Relaxed structures from a DFT study of these cases:
- N on O's site with added H near the interface of amorphous Al2O3 on amorphous InGaZn4O7
- N on O's site near the interface of amorphous Al2O3 on amorphous InGaZn4O7

They can include metastable forms and reference structures, such as a clean host or a free molecule. Learned potentials proposed many of the starting structures, and made any amorphous part.

A periodic cell (Al52Ga11HIn11NO154Zn44, charge +1, net moment 1 μB), relaxed in HSE06:
274
Lattice="11 0 0 0 11 0 0 0 25.5228" pbc="T T T"
Al 3.626 1.351 0.028
Zn 3.579 4.397 0.039
Zn 0.562 1.351 0.177
O 5.529 3.9 0.158
O 8.561 7.759 0.16
Al 10.693 4.593 0.333
Zn 2.237 6.982 0.363
Zn 10.516 7.91 0.422
Zn 5.094 8.639 0.364
Ga 6.645 0.498 0.498
O 7 9.729 0.564
In 7.574 5.825 0.657
O 3.204 8.849 0.763
Zn 8.617 2.302 1.4
O 2.999 5.618 1.418
O 6.013 7.203 1.41
O 3.965 1.865 1.684
O 10.433 1.563 1.811
O 7.773 3.985 2.049
O 6.872 1.365 2.099
O 10.871 4.484 2.114
O 0.875 7.605 2.087
In 7.746 8.451 2.102
In 5.726 3.201 2.256
Zn 4.465 6.526 2.371
O 8.662 6.59 2.543
Zn 1.369 5.701 2.567
Zn 2.374 8.903 2.598
Zn 10.695 10.902 2.766
O 9.537 9.355 2.938
Ga 3.062 0.97 3.036
O 1.676 10.691 3.028
Zn 0.331 2.797 3.15
O 4.871 4.875 3.296
Zn 10.49 7.691 3.522
In 8.936 4.825 3.629
O 3.797 7.918 3.612
O 6.961 9.588 3.624
O 4.396 0.019 3.844
O 2.177 2.447 3.789
Zn 6.306 0.65 3.852
O 5.545 2.547 4.354
O 1.958 5.463 4.442
Zn 5.294 8.944 4.425
In 3.442 3.858 4.621
Ga 8.642 10.005 4.586
O 10.203 3.4 4.679
O 10.273 0.161 4.767
Zn 5.759 5.711 4.821
O 0.927 8.391 4.856
O 9.959 6.316 5.014
Zn 2.609 7.313 5.066
Zn 1.048 10.344 5.086
O 7.672 0.423 5.349
O 7.581 5.013 5.276
O 6.347 7.366 5.536
Zn 4.239 0.455 5.732
In 0.38 4.832 5.725
O 8.918 8.634 5.789
Zn 9.403 1.532 5.932
Ga 8.122 6.86 5.893
O 4.634 4.641 6.077
O 2.38 0.193 6.208
In 6.435 3.223 6.18
O 5.091 9.736 6.191
In 10.749 7.949 6.574
O 1.776 3.562 6.665
O 3.229 7.719 6.845
Zn 6.626 10.81 6.899
O 5.353 1.458 7.016
Zn 1.482 1.639 7.015
O 8.173 2.455 7.148
Zn 5.283 8.107 7.188
O 0.543 6.154 7.412
Zn 2.737 9.576 7.461
O 10.674 1.445 7.607
O 0.743 9.386 7.598
O 8.71 6.889 7.722
Zn 4.668 5.122 7.964
O 6.236 4.044 8.198
Zn 2.296 6.789 8.236
Zn 9.68 2.851 8.55
Ga 1.942 3.813 8.512
O 5.593 6.769 8.513
O 6.777 9.711 8.468
Zn 4.219 1.183 8.569
Zn 0.017 10.809 8.65
Zn 6.975 2.36 8.794
Zn 7.298 5.633 8.816
O 2.53 2.1 8.894
Zn 10.23 5.719 8.937
O 3.823 10.302 8.93
O 3.088 5.098 9.097
In 8.303 8.511 9.092
O 0.376 3.996 9.424
O 8.77 4.468 9.358
O 9.49 10.099 9.717
O 5.66 1.418 9.939
O 2.398 7.7 9.884
O 8.54 2.041 10.091
Zn 5.708 10.261 10.087
O 10.469 7.089 10.285
O 1.149 10.936 10.272
O 7.535 7.112 10.401
Zn 5.498 7.248 10.383
In 2.836 9.606 10.683
Ga 8.555 0.36 10.812
In 2.122 1.665 10.965
Ga 8.401 3.682 11.108
Ga 1.104 7.237 11.061
Zn 3.454 5.06 11.18
O 4.761 8.864 11.235
Ga 5.382 2.474 11.401
O 6.586 3.9 11.415
Zn 0.374 4.376 11.375
Zn 10.775 9.92 11.395
O 7.149 10.427 11.41
O 3.665 3.137 11.514
Zn 8.98 6.948 11.705
O 3.421 0.291 11.873
O 9.58 4.924 11.862
N 4.948 6.068 11.897
O 1.696 5.742 12.075
O 1.22 8.77 12.07
O 9.774 0.378 12.179
O 0.72 2.637 12.166
O 9.416 8.623 12.669
O 8.475 2.621 12.905
Zn 6.463 5.306 12.854
Zn 4.847 7.955 12.938
Zn 7.802 9.628 13.031
O 5.603 1.635 13.15
Ga 10.189 1.923 13.106
Al 4.091 0.534 13.447
O 8.008 6.221 13.657
Zn 0.03 8.564 13.698
Zn 9.654 5.247 13.806
Al 1.992 6.04 13.961
O 3.175 7.423 13.968
Ga 7.129 2.36 14.113
Zn 1.562 2.659 14.14
Zn 4.322 3.246 14.087
O 6.384 8.364 14.119
O 2.738 4.427 14.273
O 0.266 6.666 14.262
O 0.192 1.222 14.427
O 3.207 1.665 14.371
O 10.581 3.743 14.415
O 6.207 4.025 14.379
O 4.244 9.969 14.353
O 7.234 10.691 14.611
O 1.282 9.597 14.839
Al 7.575 7.314 14.993
Al 2.892 8.887 14.959
H 4.215 6.353 15.204
Al 5.825 9.803 15.265
Al 0.386 10.968 15.556
O 7.826 1.901 15.787
O 9.031 7.784 15.896
O 9.725 10.39 15.95
Al 8.157 0.192 15.998
O 4.326 5.743 15.952
O 1.865 6.011 16.035
Al 10.767 3.76 16.13
Al 5.99 4.717 16.076
Al 0.228 6.707 16.079
O 4.607 3.336 16.226
Al 2.886 4.402 16.165
O 6.693 6.392 16.184
O 1.49 3.224 16.283
O 5.347 0.191 16.561
O 10.168 5.412 16.633
O 3.184 8.37 16.615
O 6.396 8.925 16.701
O 7.476 4.184 16.986
Al 9.726 8.95 16.986
O 0.917 0.505 17.062
Al 4.849 1.81 17.127
O 0.34 8.2 17.068
O 9.865 2.876 17.281
Al 7.985 2.532 17.544
Al 3.425 6.511 17.46
Al 1.613 1.965 17.556
Al 8.645 5.349 17.608
O 7.753 0.035 17.737
Al 6.405 7.455 17.777
O 3.295 1.536 17.943
O 3.082 4.75 17.919
Al 1.909 8.681 17.854
Al 6.096 10.263 17.991
O 6.186 2.377 18.199
O 5 6.53 18.391
O 7.778 6.587 18.529
O 2.373 7.217 18.656
O 9.485 9.444 18.672
O 1.113 2.941 18.933
O 2.243 10.051 18.854
O 8.79 1.914 19.117
Al 10.214 3.07 19.139
O 5.938 8.81 19.055
O 9.201 4.588 19.153
O 5.117 0.159 19.332
Al 8.951 0.152 19.257
Al 3.355 0.356 19.272
Al 2.523 4.195 19.495
Al 5.756 3.109 19.73
O 6.456 4.711 20.046
O 3.957 3.117 20.092
O 1.141 5.291 20.075
Al 5.186 5.942 20.062
Al 10 8.532 20.077
Al 8.168 5.643 20.169
O 0.725 8.431 20.155
O 10.681 0.263 20.259
Al 2.01 6.968 20.36
Al 1.189 10.16 20.436
O 9.29 7.037 20.456
O 3.569 5.582 20.62
Al 5.034 8.651 20.572
O 7.761 10.801 20.558
O 2.452 0.438 20.795
Al 6.122 0.359 20.896
O 10.555 3.019 20.957
O 3.308 8.337 20.98
O 5.912 2.087 21.151
O 5.855 7.163 21.169
Al 0.586 4.356 21.432
Al 10.759 1.419 21.686
O 9.534 9.206 21.657
O 5.292 9.992 21.655
Al 4.255 2.646 21.846
O 2.21 3.76 22.037
O 8.387 5.56 22.025
O 1.839 6.638 22.142
Al 9.029 7.308 22.192
Al 8.41 10.49 22.233
O 0.944 10.103 22.36
O 9.24 1.129 22.524
Al 3.293 5.339 22.508
Al 2.357 0.335 22.59
O 3.969 1.157 22.765
O 4.724 4.094 22.808
Al 2.987 8.072 22.752
O 1.078 1.63 22.943
O 6.836 0.335 22.964
O 10.795 4.819 22.959
O 7.631 7.952 22.993
O 4.221 6.829 23.147
Al 5.981 7.222 23.075
Al 8.964 4.592 23.342
O 10.443 7.499 23.263
O 7.565 3.389 23.391
Al 10.617 9.318 23.37
Al 5.066 10.566 23.382
Al 7.9 1.669 23.538
O 3.258 9.853 23.477
Al 0.824 6.36 23.653
Al 1.659 3.278 23.774
O 8.961 9.953 23.897
Al 6.051 4.227 23.995
O 2.286 5.095 24.08
O 5.753 8.871 24.078
O 6.548 5.887 24.199
O 1.944 7.874 24.212
Al 7.699 8.891 24.549
O 3.03 2.744 24.755
Al 2.121 9.578 24.996
O 5.052 0.413 25.071
O 0.405 3.178 25.094
O 9.082 4.747 25.12
O 0.301 9.54 25.076
O 8.007 1.475 25.258
O 0.348 6.16 25.415
O 2.179 0.328 25.486

A periodic cell (Al52Ga11HIn11NO154Zn44), relaxed in HSE06:
274
Lattice="11 0 0 0 11 0 0 0 25.5228" pbc="T T T"
Al 3.624 1.349 0.029
Zn 3.575 4.395 0.033
Zn 0.56 1.343 0.18
O 5.522 3.887 0.16
O 8.565 7.761 0.164
Al 10.696 4.589 0.324
Zn 2.24 6.98 0.36
Zn 10.521 7.909 0.417
Zn 5.093 8.637 0.361
Ga 6.648 0.501 0.495
O 7.008 9.732 0.564
In 7.579 5.827 0.657
O 3.205 8.845 0.767
Zn 8.62 2.3 1.411
O 2.998 5.615 1.417
O 6.013 7.202 1.41
O 3.96 1.86 1.687
O 10.433 1.555 1.816
O 6.872 1.362 2.101
O 7.769 3.984 2.052
O 10.873 4.48 2.104
O 0.868 7.603 2.083
In 7.744 8.452 2.101
In 5.719 3.197 2.259
Zn 4.463 6.526 2.37
O 8.662 6.589 2.545
Zn 1.363 5.702 2.562
Zn 2.365 8.902 2.607
Zn 10.709 10.897 2.789
O 9.529 9.357 2.938
Ga 3.051 0.959 3.04
O 1.673 10.684 3.028
Zn 0.328 2.798 3.145
O 4.867 4.876 3.3
Zn 10.478 7.686 3.523
In 8.923 4.827 3.637
O 3.791 7.911 3.615
O 6.948 9.569 3.631
O 4.397 0.013 3.833
Zn 6.3 0.639 3.848
O 2.172 2.448 3.778
O 5.541 2.543 4.352
O 1.95 5.461 4.436
Zn 5.284 8.927 4.451
In 3.428 3.857 4.62
Ga 8.629 9.997 4.586
O 10.193 3.396 4.67
O 10.256 0.151 4.775
Zn 5.739 5.719 4.833
O 0.907 8.366 4.85
O 9.947 6.299 5.02
Zn 2.599 7.31 5.07
Zn 0.996 10.31 5.183
O 7.563 5.02 5.277
O 7.658 0.413 5.351
O 6.319 7.361 5.587
Zn 4.245 0.466 5.719
In 0.37 4.83 5.723
O 8.904 8.613 5.77
Zn 9.397 1.533 5.932
Ga 8.096 6.855 5.92
O 4.624 4.633 6.074
O 2.39 0.217 6.179
In 6.428 3.218 6.182
O 5.067 9.738 6.199
O 1.776 3.571 6.648
In 10.722 7.929 6.581
O 3.228 7.723 6.842
Zn 6.613 10.805 6.906
O 5.355 1.457 7.01
Zn 1.492 1.644 7.012
O 8.17 2.459 7.141
Zn 5.307 8.144 7.269
O 0.531 6.155 7.415
Zn 2.75 9.588 7.43
O 0.721 9.464 7.465
O 10.676 1.462 7.586
O 8.697 6.902 7.741
Zn 4.669 5.135 7.949
O 6.231 4.048 8.19
Zn 2.292 6.789 8.223
O 6.739 9.642 8.442
Zn 9.694 2.862 8.545
Ga 1.935 3.813 8.5
Zn 4.222 1.188 8.57
O 5.555 6.763 8.586
Zn 0.01 10.817 8.629
Zn 6.99 2.383 8.808
O 2.525 2.1 8.863
Zn 7.274 5.629 8.87
O 3.804 10.309 8.904
Zn 10.222 5.723 8.961
O 3.082 5.103 9.069
In 8.281 8.496 9.156
O 8.766 4.466 9.35
O 0.373 4 9.412
O 9.482 10.104 9.685
O 5.682 1.395 9.922
O 2.352 7.722 9.852
O 8.566 2.035 10.076
Zn 5.705 10.261 10.082
O 1.139 10.947 10.239
O 10.444 7.114 10.286
O 7.495 7.083 10.445
Zn 5.444 7.221 10.476
In 2.823 9.609 10.665
Ga 8.564 0.363 10.808
In 2.121 1.665 10.955
Ga 8.425 3.666 11.115
Zn 3.482 5.039 11.101
Ga 1.095 7.236 11.07
O 4.757 8.898 11.205
Ga 5.397 2.461 11.39
O 3.677 3.124 11.421
O 6.613 3.864 11.368
Zn 0.404 4.388 11.386
Zn 10.762 9.923 11.377
O 7.179 10.388 11.38
Zn 8.966 6.946 11.743
O 3.436 0.292 11.836
O 9.597 4.917 11.85
O 1.707 5.745 12.046
O 1.205 8.798 12.033
O 0.716 2.636 12.143
N 4.877 6.085 12.055
O 9.781 0.387 12.17
O 9.428 8.645 12.657
Zn 6.461 5.277 12.82
H 4.185 6.205 12.793
O 8.48 2.616 12.908
Zn 4.84 8.086 12.975
Zn 7.818 9.645 13.046
O 5.615 1.631 13.135
Ga 10.199 1.934 13.106
Al 4.098 0.541 13.416
O 8.021 6.228 13.628
Zn 0.055 8.587 13.689
Zn 9.68 5.267 13.799
O 3.054 7.529 13.872
Al 2.011 6.075 14.038
Ga 7.131 2.387 14.128
Zn 1.564 2.713 14.143
Zn 4.331 3.245 14.122
O 6.42 8.389 14.124
O 2.753 4.439 14.239
O 0.242 6.684 14.235
O 3.182 1.667 14.301
O 4.266 9.978 14.329
O 0.201 1.246 14.423
O 10.594 3.756 14.41
O 6.22 4.034 14.378
O 7.245 10.707 14.621
O 1.276 9.634 14.842
Al 2.884 8.905 14.95
Al 7.605 7.321 14.977
Al 5.836 9.807 15.274
Al 0.399 0.005 15.563
O 7.831 1.91 15.797
O 9.074 7.825 15.857
Al 8.167 0.207 16.008
O 4.361 5.69 16.021
O 1.834 6.018 15.988
O 9.741 10.426 15.97
Al 10.792 3.798 16.127
Al 5.918 4.785 16.07
Al 0.199 6.728 16.056
O 4.598 3.248 16.183
Al 2.976 4.446 16.155
O 6.813 6.398 16.224
O 1.518 3.266 16.275
O 5.348 0.175 16.566
O 10.129 5.436 16.608
O 3.206 8.413 16.597
O 6.395 8.923 16.71
O 7.413 4.183 17.002
Al 9.753 8.971 16.98
O 0.93 0.551 17.064
Al 4.857 1.791 17.133
O 0.355 8.203 17.072
O 9.871 2.903 17.261
Al 3.526 6.496 17.413
Al 1.639 2.009 17.541
Al 7.982 2.562 17.539
Al 8.582 5.374 17.562
O 7.758 0.017 17.742
Al 6.435 7.465 17.79
Al 1.943 8.656 17.833
O 3.077 4.74 17.941
O 3.302 1.536 17.956
Al 6.104 10.254 17.989
O 6.187 2.349 18.218
O 5.038 6.568 18.439
O 7.796 6.608 18.567
O 2.435 7.203 18.631
O 9.501 9.438 18.676
O 2.231 10.038 18.844
O 1.112 2.947 18.936
O 8.809 1.908 19.092
Al 10.216 3.084 19.11
O 9.185 4.586 19.116
O 5.994 8.826 19.081
Al 8.956 0.148 19.245
O 5.105 0.14 19.329
Al 3.344 0.34 19.257
Al 2.522 4.192 19.492
Al 5.753 3.108 19.729
O 3.958 3.117 20.108
O 6.463 4.703 20.06
O 1.148 5.299 20.074
Al 5.201 5.94 20.079
Al 10.017 8.514 20.071
Al 8.188 5.637 20.157
O 0.743 8.415 20.155
O 10.686 0.257 20.265
Al 2.041 6.963 20.336
Al 1.192 10.149 20.425
O 9.337 7.01 20.47
O 3.582 5.584 20.639
Al 5.056 8.647 20.57
O 7.77 10.816 20.56
O 2.458 0.422 20.791
Al 6.119 0.352 20.867
O 10.545 3.032 20.947
O 3.329 8.337 20.978
O 5.915 2.075 21.151
O 5.867 7.162 21.191
Al 0.581 4.365 21.423
O 9.532 9.197 21.649
Al 10.757 1.431 21.67
O 5.31 9.991 21.658
Al 4.267 2.637 21.847
O 2.199 3.765 22.04
O 8.38 5.557 22.025
O 1.848 6.643 22.137
Al 9.036 7.303 22.192
Al 8.419 10.494 22.228
O 0.957 10.083 22.361
O 9.247 1.134 22.526
Al 3.293 5.338 22.506
Al 2.359 0.325 22.581
Al 2.991 8.068 22.745
O 3.969 1.152 22.769
O 4.723 4.084 22.818
O 1.079 1.623 22.929
O 6.848 0.329 22.987
O 10.793 4.822 22.957
O 7.641 7.939 23.007
Al 5.986 7.218 23.081
O 4.223 6.826 23.16
Al 8.963 4.591 23.338
O 10.447 7.498 23.268
O 7.565 3.385 23.397
Al 10.624 9.313 23.365
Al 5.075 10.568 23.38
Al 7.907 1.666 23.544
O 3.267 9.849 23.478
Al 0.83 6.36 23.647
Al 1.655 3.271 23.765
O 8.972 9.951 23.892
Al 6.051 4.22 24
O 2.285 5.093 24.081
O 5.762 8.87 24.081
O 6.547 5.88 24.21
O 1.948 7.872 24.211
Al 7.706 8.894 24.548
O 3.021 2.739 24.758
Al 2.125 9.574 24.993
O 5.053 0.413 25.074
O 0.398 3.168 25.085
O 9.083 4.747 25.117
O 0.305 9.539 25.074
O 8.017 1.478 25.266
O 0.351 6.157 25.411
O 2.179 0.324 25.486

A periodic cell (Al52Ga11HIn11NO154Zn44), relaxed in HSE06:
274
Lattice="11 0 0 0 11 0 0 0 25.5228" pbc="T T T"
Al 3.622 1.343 0.032
Zn 3.571 4.388 0.037
Zn 0.559 1.341 0.179
O 5.517 3.88 0.164
O 8.563 7.758 0.168
Al 10.695 4.585 0.328
Zn 2.243 6.973 0.357
Zn 10.52 7.903 0.418
Zn 5.092 8.634 0.365
Ga 6.647 0.498 0.5
O 7.007 9.73 0.564
In 7.578 5.827 0.662
O 3.203 8.841 0.766
Zn 8.616 2.302 1.411
O 2.997 5.613 1.419
O 6.011 7.203 1.419
O 3.955 1.859 1.69
O 10.433 1.561 1.817
O 6.867 1.367 2.102
O 7.766 3.987 2.056
O 10.871 4.479 2.111
O 0.869 7.602 2.088
In 7.747 8.455 2.103
In 5.714 3.199 2.261
Zn 4.459 6.526 2.376
O 8.656 6.59 2.548
Zn 1.364 5.701 2.564
Zn 2.362 8.906 2.598
Zn 10.708 10.901 2.78
O 9.535 9.362 2.936
Ga 3.053 0.966 3.047
O 1.675 10.689 3.035
Zn 0.329 2.796 3.154
O 4.855 4.872 3.302
Zn 10.482 7.695 3.524
In 8.928 4.826 3.636
O 3.788 7.922 3.612
O 6.957 9.601 3.615
O 4.395 0.022 3.848
O 2.173 2.45 3.792
Zn 6.302 0.662 3.861
O 5.548 2.553 4.359
O 1.951 5.469 4.441
Zn 5.287 8.957 4.411
In 3.427 3.861 4.642
Ga 8.632 10.017 4.581
O 10.198 3.401 4.68
O 10.262 0.167 4.77
Zn 5.75 5.704 4.821
O 0.906 8.385 4.857
O 9.95 6.31 5.013
Zn 2.592 7.323 5.064
Zn 1.009 10.33 5.158
O 7.573 5.017 5.283
O 7.668 0.433 5.355
O 6.332 7.368 5.513
Zn 4.238 0.453 5.74
In 0.374 4.837 5.728
O 8.906 8.632 5.764
Zn 9.398 1.544 5.94
Ga 8.104 6.868 5.887
O 4.633 4.642 6.089
O 2.382 0.209 6.205
In 6.427 3.225 6.196
O 5.114 9.746 6.182
In 10.722 7.939 6.581
O 1.785 3.579 6.656
O 3.208 7.746 6.84
Zn 6.629 10.827 6.919
O 5.345 1.468 7.018
Zn 1.495 1.655 7.027
O 8.165 2.462 7.159
Zn 5.262 8.114 7.162
O 0.537 6.163 7.412
O 0.7 9.455 7.514
Zn 2.708 9.592 7.481
O 10.676 1.473 7.595
O 8.713 6.918 7.71
Zn 4.666 5.128 7.983
O 6.241 4.066 8.212
Zn 2.3 6.792 8.237
Ga 1.948 3.83 8.513
O 5.593 6.792 8.489
O 6.785 9.74 8.491
Zn 4.218 1.189 8.58
Zn 9.687 2.869 8.558
Zn 0.015 10.841 8.654
Zn 6.984 2.389 8.825
Zn 7.309 5.664 8.817
O 2.527 2.113 8.877
O 3.81 10.309 8.92
Zn 10.235 5.725 8.955
O 3.08 5.124 9.089
In 8.321 8.543 9.102
O 0.373 4.006 9.413
O 8.766 4.483 9.363
O 9.498 10.131 9.72
O 5.664 1.425 9.941
O 2.366 7.743 9.863
O 8.558 2.054 10.095
Zn 5.714 10.303 10.121
O 10.46 7.115 10.275
Zn 5.49 7.403 10.317
O 1.158 10.961 10.256
O 7.531 7.136 10.382
In 2.841 9.624 10.7
Ga 8.569 0.383 10.843
In 2.123 1.686 10.971
Ga 8.412 3.682 11.131
Ga 1.096 7.261 11.068
H 5.615 5.468 11.191
Zn 3.399 5.085 11.275
O 4.765 8.909 11.258
Ga 5.375 2.468 11.419
O 6.605 3.866 11.43
Zn 0.373 4.396 11.379
Zn 10.778 9.953 11.401
O 7.166 10.444 11.426
O 3.663 3.15 11.463
Zn 8.967 6.961 11.71
O 3.452 0.32 11.842
N 5.017 6.042 11.8
O 9.578 4.943 11.863
O 1.671 5.76 12.068
O 1.202 8.807 12.051
O 9.804 0.416 12.183
O 0.716 2.66 12.156
O 9.411 8.64 12.658
O 8.475 2.623 12.918
Zn 4.818 7.775 12.92
Zn 6.475 5.303 12.969
Zn 7.762 9.586 13.041
Ga 10.2 1.96 13.133
O 5.609 1.636 13.161
Al 4.097 0.527 13.437
O 8.033 6.244 13.672
Zn 0.03 8.578 13.7
Zn 9.7 5.295 13.814
O 3.077 7.504 13.856
Al 2.032 6.067 14.044
Ga 7.131 2.377 14.135
Zn 4.327 3.224 14.146
O 6.36 8.323 14.115
Zn 1.57 2.704 14.151
O 2.753 4.426 14.244
O 3.178 1.653 14.321
O 0.253 6.68 14.256
O 0.21 1.245 14.433
O 10.574 3.747 14.412
O 6.213 4.022 14.418
O 4.243 9.987 14.352
O 7.23 10.641 14.632
O 1.273 9.614 14.84
Al 2.893 8.894 14.927
Al 7.584 7.329 15.016
Al 5.802 9.76 15.263
Al 0.404 10.993 15.561
O 7.82 1.875 15.796
O 9.052 7.833 15.882
Al 8.152 0.168 16.004
O 4.365 5.673 16.03
O 1.85 6.007 15.998
O 9.745 10.42 15.973
Al 10.784 3.782 16.129
Al 5.912 4.761 16.111
Al 0.218 6.711 16.076
O 4.593 3.232 16.205
Al 2.975 4.431 16.168
O 1.512 3.258 16.281
O 6.824 6.366 16.254
O 5.345 0.153 16.575
O 10.129 5.426 16.611
O 3.204 8.396 16.582
O 6.376 8.888 16.706
O 7.414 4.154 17.018
Al 9.759 8.969 16.989
O 0.936 0.533 17.065
Al 4.854 1.765 17.143
O 0.357 8.193 17.078
O 9.867 2.884 17.261
Al 3.523 6.486 17.416
Al 1.635 1.995 17.545
Al 7.983 2.532 17.541
Al 8.574 5.364 17.565
O 7.756 10.988 17.743
Al 6.433 7.447 17.808
Al 1.952 8.652 17.824
O 3.074 4.729 17.949
O 3.298 1.524 17.965
Al 6.098 10.232 17.986
O 6.187 2.325 18.226
O 5.035 6.55 18.447
O 7.794 6.592 18.584
O 2.435 7.2 18.631
O 9.508 9.427 18.686
O 2.23 10.025 18.848
O 1.107 2.934 18.94
O 8.809 1.889 19.094
Al 10.214 3.07 19.113
O 9.187 4.573 19.119
O 5.996 8.81 19.085
O 5.101 0.12 19.332
Al 8.957 0.13 19.251
Al 3.341 0.325 19.263
Al 2.52 4.181 19.501
Al 5.754 3.094 19.732
O 3.959 3.106 20.115
O 6.462 4.686 20.067
O 1.147 5.292 20.075
Al 5.2 5.925 20.089
Al 10.021 8.498 20.08
Al 8.191 5.622 20.164
O 0.744 8.403 20.168
O 10.687 0.247 20.272
Al 2.039 6.956 20.337
Al 1.191 10.137 20.43
O 9.345 6.993 20.479
O 3.58 5.573 20.644
Al 5.057 8.635 20.576
O 7.768 10.803 20.564
O 2.458 0.409 20.796
Al 6.117 0.338 20.865
O 10.541 3.023 20.951
O 3.329 8.327 20.981
O 5.916 2.06 21.155
O 5.866 7.15 21.197
Al 0.576 4.36 21.425
Al 10.756 1.422 21.674
O 9.53 9.186 21.654
O 5.311 9.98 21.663
Al 4.272 2.626 21.852
O 2.192 3.76 22.042
O 8.374 5.548 22.032
O 1.846 6.634 22.14
Al 9.034 7.293 22.198
Al 8.417 10.485 22.232
O 0.955 10.075 22.368
O 9.245 1.126 22.529
Al 3.29 5.329 22.509
Al 2.357 0.317 22.585
Al 2.99 8.06 22.747
O 3.968 1.144 22.774
O 4.721 4.075 22.823
O 1.077 1.615 22.933
O 6.847 0.318 22.996
O 10.789 4.816 22.96
O 7.639 7.931 23.012
Al 5.983 7.21 23.086
O 4.221 6.817 23.166
Al 8.961 4.583 23.344
O 10.444 7.49 23.276
O 7.563 3.377 23.403
Al 10.623 9.305 23.37
Al 5.075 10.56 23.384
Al 7.906 1.657 23.548
O 3.266 9.841 23.481
Al 0.828 6.353 23.649
Al 1.653 3.265 23.766
O 8.972 9.944 23.896
Al 6.048 4.213 24.006
O 2.283 5.087 24.084
O 5.76 8.862 24.086
O 6.544 5.874 24.218
O 1.945 7.866 24.212
Al 7.704 8.889 24.55
O 3.017 2.732 24.76
Al 2.123 9.569 24.992
O 5.051 0.407 25.08
O 0.395 3.165 25.087
O 9.081 4.742 25.123
O 0.304 9.533 25.079
O 8.018 1.471 25.27
O 0.351 6.151 25.416
O 2.176 0.318 25.489
